We ran r2SCAN on r2SCAN+rVV10 geometries on intact adsorbed AlMe2(OiPr) on amorphous SiO2 surface at a coverage of 4.1 OH per nm² (adsorption density 0.69 nm⁻²) (remark: one small patch, and a learned potential made the glass; the surface is metastable, as it has a lower form; at best metastable, as a reacted form is lower) and found that its ΔE_vac relative to the adsorbate-free surface is -0.70 eV.